Computed values

At the r2SCAN meta-GGA level, the (11-23) surface of GdFe<sub>4</sub>B (P6/mmm) shows a surface energy of 2.3 J/m2.

At the r2SCAN meta-GGA level, the (010) surface of Sc<sub>3</sub>ZnGa<sub>2</sub> (Cmcm) shows a surface energy of 1.1 J/m2.

According to r²SCAN+rVV10, the (0001) surface of Cu<sub>2</sub>MoBr<sub>6</sub> (R-3) has a surface energy of 0.1 J/m2.

According to r2SCAN meta-GGA, the (211) surface of Nb4VZnSb2 (I4/mcm) has a surface energy of 1.8 J/m2.

At the r2SCAN meta-GGA level, the (105) surface of Sc<sub>5</sub>As<sub>4</sub>Te (Immm) shows a surface energy of 0.7 J/m2.

At the r2SCAN meta-GGA level, the (111) surface of Gd<sub>3</sub>MgO (Pm-3m) shows a surface energy of 0.9 J/m2.

At the r²SCAN+rVV10 level, the (10-1) surface of Cu<sub>2</sub>MnTe<sub>3</sub> (P2<sub>1</sub>/m) shows a surface energy of 0.2 J/m2.

At the r²SCAN+rVV10 level, the (001) surface of HfGeTe<sub>3</sub> (Pnma) shows a surface energy of 0.2 J/m2.

According to r²SCAN+rVV10, the (100) surface of Ba<sub>4</sub>In<sub>2</sub>Te<sub>2</sub>Se<sub>5</sub> (P4/mbm) has a surface energy of 0.5 J/m2.

At the r2SCAN meta-GGA level, the (310) surface of SrMg2V2O8 (I41cd) shows a surface energy of 1.1 J/m2.

According to r2SCAN meta-GGA, the (30-31) surface of Sc<sub>3</sub>Sn (P6<sub>3</sub>/mmc) has a surface energy of 1.2 J/m2.

At the r2SCAN meta-GGA level, the (010) surface of tantalum monoboride (Cmcm) shows a surface energy of 3.4 J/m2.

According to r2SCAN meta-GGA, the (111) surface of ScCu<sub>6</sub>Si<sub>2</sub> (P4/mmm) has a surface energy of 1.6 J/m2.

According to r2SCAN meta-GGA, the (010) surface of AgZnGaTe<sub>3</sub> (Cm) has a surface energy of 0.3 J/m2.

At the r²SCAN+rVV10 level, the (1-10) surface of Ag4Hg3Sn2Se9 (P1) (remark: may be polar) shows a surface energy of 0.4 J/m2.

According to r2SCAN meta-GGA, the (101) surface of Ta<sub>4</sub>VGe<sub>3</sub> (I4/mcm) has a surface energy of 2.0 J/m2.

According to DFT (PBEsol), the (311) surface of MgCu2-type ZrW<sub>2</sub> has a surface energy of 3.2 J/m2.

According to r²SCAN+rVV10, the (11-1) surface of MoAl<sub>31</sub>Bi<sub>16</sub>Sb<sub>16</sub> (C2) has a surface energy of 0.7 J/m2.

At the r2SCAN meta-GGA level, the (001) surface of SrZnGe<sub>2</sub> (Cmcm) shows a surface energy of 0.7 J/m2.

At the r2SCAN meta-GGA level, the (100) surface of LuRh<sub>3</sub>C (Pm-3m) shows a surface energy of 1.9 J/m2.

At the r2SCAN meta-GGA level, the (211) surface of CuMg<sub>2</sub>GaS<sub>4</sub> (I-42m) shows a surface energy of 0.7 J/m2.

At the r2SCAN meta-GGA level, the (111) surface of Hf<sub>2</sub>In (I4/mcm) shows a surface energy of 1.6 J/m2.

At the r2SCAN meta-GGA level, the (0001) surface of Sc<sub>8</sub>Ti<sub>9</sub>RhB<sub>36</sub> (R-3m) shows a surface energy of 3.2 J/m2.

At the r2SCAN meta-GGA level, the (113) surface of Pd<sub>5</sub>InP (P4/mmm) shows a surface energy of 1.5 J/m2.